Q: What does r²SCAN give for BeGaAsTe [P1] (gap: HSE06, wavelength: 589, thickness: 500)?
A: The calculated Kane energy EP of the lowest direct interband transition is 2.27 eV.

Task: estimate the HSE result for Ca2C3 [Fdd2].
Answer: calculated band-gap energy 1.5 eV

Q: What does r²SCAN give for BaZrTeO6 [P-6c2]?
A: The energy above the convex hull of competing phases is 12 meV per atom.

Task: estimate the r²SCAN result for B1 Ba1 Lu1 O4 [P-6, hexagonal].
Answer: heat of formation -3.3 eV/atom

Task: estimate the r²SCAN result for Ba1 F4 Zn1 [I41/a, tetragonal].
Answer: net spin moment 0.0 μ_B/atom

Q: What does r²SCAN give for Al2 Br11 Li1 Si1 [P1, triclinic]?
A: The heat of formation is -1.2 eV/atom.

Q: What does r²SCAN give for Ba1 Ge2 Li2 Rh4 [P4/mmm, tetragonal]?
A: The net spin moment is 0.0 μ_B/atom.

Task: estimate the r²SCAN result for Al1 In3 Zr5 [P63/mcm, hexagonal].
Answer: calculated band-gap energy 0.0 eV

Task: estimate the r2SCAN+rVV10 result for Ba1 Cl3 Cs1 [Cmcm, orthorhombic].
Answer: atomic volume 37 Å³/atom

Q: What does rev-vdW-DF2 give for ordered PdI1.5Cl0.5 [Pc, monoclinic]?
A: The calculated Eg^dir is 0.61 eV.

Task: estimate the r²SCAN result for ordered Cs0.75Li0.25Sn [Cmcm, orthorhombic].
Answer: heat of formation -0.4 eV/atom

Task: estimate the r²SCAN result for Br5 K2 Pd1 [P4/m, tetragonal].
Answer: heat of formation -1.2 eV/atom

Q: What does r²SCAN give for As2 Li4 Pt1 [Pnnm, orthorhombic]?
A: The net spin moment is 0.0 μ_B/atom.

Q: What does GGA-PBE give for Co2 La1 [P6/mmm, hexagonal]?
A: The atomic volume is 19 Å³/atom.

Task: estimate the r2SCAN+rVV10 result for Cs2 Pb1 Sn1 [C2, monoclinic].
Answer: calculated Eg^dir 1.09 eV

Task: estimate the GGA-PBE result for C1 Ti2 [Fd-3m, cubic].
Answer: elastic shear modulus 79 GPa and Young's modulus of elasticity 200 GPa

Q: What does r²SCAN give for Co2 Cu2 Ni1 [R-3m, rhombohedral]?
A: The mass density is 9.16 g/cc, the energy above the convex hull of competing phases is 77 meV per atom, the crystal binding energy relative to isolated atoms is 4.31 eV/atom and the total DOS at the Fermi energy is 0.63 per eV per atom.

Q: What does HSE give for Cl2 Ge1 [Fdd2, orthorhombic]?
A: The calculated Eg^dir is 4.43 eV.

Task: estimate the HSE result for As1 Bi1 Cs2 Pd1 [Ama2, orthorhombic].
Answer: calculated band-gap energy 1.3 eV

Q: What does r2SCAN+D4 give for C5H7S2Br [P-1]?
A: The net spin moment is 0.0 μ_B/atom.

Q: What does r2SCAN+U give for Ag1 Cl8 Ni3 [P2/m, monoclinic]?
A: The heat of formation is -0.9 eV/atom.

Task: estimate the r²SCAN result for Cs2 F6 Ga1 Na1 [R-3m, rhombohedral].
Answer: heat of formation -3.1 eV/atom

Q: What does HSE give for Mg1 Ni1 O2 [R-3m, rhombohedral]?
A: The calculated Eg^dir is 5.25 eV.

Q: What does G₀W₀@r2SCAN give for cubic double perovskite Ba2CaMoO6?
A: The Eg,dir − Eg (G0W0 on r2SCAN) is 0.05 eV.

Q: What does DD-r2SCANH with spin-orbit coupling give for Cd1 Mg5 S6 [P31m, trigonal]?
A: The offset of the lowest direct gap above the band gap computed with DD-r²SCANH is 0.00 eV.

Q: What does r2SCAN+rVV10 give for Fe1 Li2 N2 [Ibam, orthorhombic] (nonmagnetic calculation)?
A: The atomic volume is 9 Å³/atom.

Q: What does r²SCAN give for Cu3Ni2SbO6 [C2/m]?
A: The calculated Eg^dir is 1.18 eV.

Q: What does r²SCAN give for orthorhombic KCaF3 [Pnma, orthorhombic]?
A: The heat of formation is -3.7 eV/atom.

Task: estimate the r2SCAN+D4 result for I2 Pt2 Se1 [I-4m2, tetragonal].
Answer: heat of formation -0.2 eV/atom

Q: What does r²SCAN give for Pd2 Sb1 Y5 [I4/mcm, tetragonal]?
A: The mass density is 6.28 g/cc, the energy above the convex hull of competing phases is 1 meV per atom, the crystal binding energy relative to isolated atoms is 4.75 eV/atom and the total DOS at the Fermi energy is 0.63 per eV per atom.

Q: What does PET-MAD, in a cluster expansion on structures that the potential relaxed and DFT didn't give for Cu3Au-type Pd3Sn?
A: The order–disorder transition temperature from an MLIP-based cluster expansion is 2400 K, the T for full site disorder (MLIP-based CE) is 2540 K, the proportion of antisites at 1000 K predicted by a cluster expansion of machine learning interatomic potential energies is 0.0 % and the ordering energy ΔE_ord (CE trained on ML potential energies) is 171 meV per atom.

Q: What does r²SCAN give for As1 Te1 U1 [P4/nmm, tetragonal]?
A: The calculated band-gap energy is 0.0 eV.
In the lab, As1 Te1 U1 (UGeTe type, I4/mmm) shows a band gap of 0 eV (metallic, no gap).